Simulation summary

At the PET-MAD-S 1.6 (machine-learned potential) level, Ga2AlB2P5 (R3m) shows an elastic constant C44 of 63.53 GPa, a Poisson's ratio (Hill) of 0.225, a hardness (Vickers, empirical estimate) of 10.74 GPa, a vL (polycrystal) of 7.664 km s⁻¹, a transverse acoustic velocity vT in polycrystalline form of 4.565 km s⁻¹ and an elastic Debye temperature θD of 588.7 K.

According to BEEF-vdW, the vanadium selenide V5Se4 (I4/m) has a DOS within ~0.2 eV of EF of 0.766 states/eV per atom.

At the r²SCAN level, Nb3CrC2N2 (P3m1) (spins alternating (0001) planes) shows a DOS within ~0.4 eV of EF of 0.374 states/eV per atom and a maximum atom-resolved spin moment of 2.253 Bohr magnetons.

At the PET-OMat-S (machine-learned potential) level, Ca3MgZn2N2As2 (Pm) shows a formation energy from the elements of -0.76 eV/atom.

At the PET-OMat-S (machine-learned potential) level, the strontium cobalt platinum oxide Sr3CoPtO6 (R-3c) shows an incompressibility of 110 GPa.

According to r²SCAN, the cobalt nickel platinum silicide Co2Ni3PtSi6 (Pm) has a DOS within ~0.4 eV of EF of 0.255 states/eV per atom.

According to PBEsol, Co2Ga2Ge (P-3m1) has a DOS within ~0.2 eV of EF of 0.663 states/eV per atom.

At the LDA level, AlB2 (P6/mmm) (+2.4% shear strain between [11-20] and [1-100]) shows a computed bandgap energy of 0.00 eV.

According to rSCAN, intermetallic BaAu2AlSn (P4/nmm) has a computed bandgap energy of 0.00 eV.

According to rev-vdW-DF2, intermetallic Hf3W (Immm) (remark: doubtful: it includes the strain energy of another functional's geometry) has a formation energy from the elements of 0.07 eV/atom.

At the EAM (force field) level, intermetallic FePd5 (Cmmm) shows a Hill-averaged shear modulus GH of 55.19 GPa, a Young's modulus (Voigt–Reuss–Hill average) of 151.5 GPa, a Poisson's ratio (Hill) of 0.372, a vL (polycrystal) of 4.874 km s⁻¹, a transverse acoustic velocity vT in polycrystalline form of 2.198 km s⁻¹ and an elastic Debye temperature θD of 304.4 K.

According to DD-RSH-CAM, the francium nickel hydride Fr2NiH4 (I4/mmm) has a computed minimum vertical band gap of 4.915 eV and a median ħω of optical transitions of 12.23 eV.

At the PBEsol level, intermetallic CaCu4In (F-43m) ((110) in-plane biaxial strain of +1%) shows a mean atomic volume of 15.4 Å³/atom.

At the HSE06 level, RaSrBiSbO6 (F-43m) shows a mass per unit volume of 7.853 g/cc, an average nearest-neighbour interatomic distance of 2.227 angstrom, a lattice constant a of 8.555 angstrom and a mean bond length between the Ra site and its 12 nearest neighbours of 3.029 angstrom.

According to r²SCAN, the indium gallium scandium arsenide In4GaScAs6 (Pmm2) has a mass per unit volume of 5.147 g/cc, an average nearest-neighbour interatomic distance of 2.580 angstrom, a lattice constant a of 4.263 angstrom, a unit-cell parameter b of 12.85 angstrom, a lattice parameter c of 6.028 angstrom and a mean bond length between the As site and its 4 nearest neighbours of 2.616 angstrom.

At the PBEsol level, the sodium thallium indium chloride NaTlIn2Cl4 (P2/m) shows a mean bond length between the Na site and its 6 nearest neighbours of 2.929 angstrom.

According to PBEsol, VRh (P4/mmm) (at 3 GPa) has a DOS within ~0.2 eV of EF of 1.059 states/eV per atom and a mean Fermi speed of 4.509 10⁵ m/s.

According to r²SCAN, Tl6AlGaPtO8 (F-43m) has an electron effective mass of 0.15 m_0.

According to r²SCAN, Pb6MoW3O18 (R3) has a mass per unit volume of 8.413 g/cc, an average nearest-neighbour interatomic distance of 1.981 angstrom, a lattice constant a of 10.12 angstrom, a lattice parameter c of 14.55 angstrom and a mean bond length between the Pb site and its 12 nearest neighbours of 3.027 angstrom.

At the PET-OMAD-S (machine-learned potential) level, the copper bismuth selenide Cu3BiSe4 (C2/m) shows a mean atomic volume of 19.7 Å³/atom.

According to vdW-DF-cx, ordered Hf0.75Ti0.25SSe (P-3m1) ((0001) in-plane biaxial strain of +0.5%) has a DOS within ~0.4 eV of EF of 0.163 states/eV per atom.

According to LDA, intermetallic Mg4AuCu2Ga (R-3m) (remark: doubtful: it includes the strain energy of another functional's geometry) has a formation energy from the elements of -0.23 eV/atom.

According to vdW-DF, NiCu3O6 (Cmmm) has a DOS within ~0.2 eV of EF of 0.724 states/eV per atom, a spin polarization near the Fermi level of 9.61 % and a maximum atom-resolved spin moment of 0.787 Bohr magnetons.

At the LAK level, the strontium tungsten oxide Sr3WO6 (C2/m) shows a directional harmonic mean hole mass ⟨1/mh*⟩⁻¹ of 2.575 m_0 and a median ħω of optical transitions of 8.548 eV.

According to PBEsol, intermetallic Fe2CoNi3 (P2/m) has a mean atomic volume of 10.7 Å³/atom.

At the PBEsol+D3(BJ) level, SnGeO3 (Cmcm) (remark: doubtful: it includes the strain energy of another functional's geometry) shows a formation energy from the elements of -1.53 eV/atom.

At the PBEsol level, the tantalum nickel oxide Ta3NiO8 (Cm) shows a net magnetic moment μ of 0.15 μB per atom.

According to r2SCAN+D3(BJ), α-N (Pa-3) (pressure: 1.5 GPa) (remark: doubtful: the pseudopotential, basis or grid may have caused an error) has a directional harmonic mean hole mass ⟨1/mh*⟩⁻¹ of 6.923 m_0.

At the r2SCAN+SOC level, UNi5 (F-43m) (+3% biaxial strain in the (001) plane, other dimensions held) shows a ΔE vs. the undeformed cell of 29.49 meV atom⁻¹ and a ⟨σ∥⟩ (tension positive) of 11.70 GPa.

At the PBEsol level, LiHg2InSe2S2 (P-4) ((001) in-plane biaxial strain of +1%) shows a computed bandgap energy of 0.62 eV.

According to r²SCAN, ordered Fe3Ga0.5In0.5 (P4/mmm) has an elastic constant C13 of 128.7 GPa, an elastic constant C33 of 169.7 GPa, an elastic constant C44 of 112.1 GPa, a maximum atom-resolved spin moment of 2.695 Bohr magnetons and a Poisson's ratio (Hill) of 0.342.

According to r²SCAN, ordered Ta0.5Nb0.5C (P-3m1) has a formation energy from the elements of -0.58 eV/atom.